Simulation summary

According to r2SCAN meta-GGA, Li5NbO5 (C2/m) has a 4d orbital population per Nb atom (occupied states) of 2.6, an occupied Nb 4d band centre relative to the VBM of -3.54 eV, a 2p orbital population per O atom (occupied states) of 5.2 and an occupied O 2p band centre relative to the VBM of -1.82 eV.
According to r2SCAN meta-GGA, MgHf2Zr (P4mm) has a 5d orbital population per Hf atom (occupied states) of 3.1, a barycentre of the filled part of the Hf 5d band referenced to the Fermi energy of -1.57 eV, a 4d orbital population per Zr atom (occupied states) of 3.3 and a barycentre of the filled part of the Zr 4d band referenced to the Fermi energy of -1.29 eV.
At the r2SCAN meta-GGA level, HfP2O7 (P21/c) shows a 5d orbital population per Hf atom (occupied states) of 1.7, an occupied Hf 5d band centre relative to the VBM of -3.94 eV, a 3p orbital population per P atom (occupied states) of 1.1, an occupied P 3p band centre relative to the VBM of -5.27 eV, a 2p orbital population per O atom (occupied states) of 5.0 and an occupied O 2p band centre relative to the VBM of -2.80 eV.
According to r2SCAN+rVV10, Rb2AgCaCl5 (Cmc21) has a 4p orbital population per Rb atom (occupied states) of 6.0, an occupied Rb 4p band centre relative to the VBM of -9.45 eV, a 4d orbital population per Ag atom (occupied states) of 9.9, an occupied Ag 4d band centre relative to the VBM of -1.74 eV, a 3p orbital population per Cl atom (occupied states) of 5.7 and an occupied Cl 3p band centre relative to the VBM of -2.37 eV.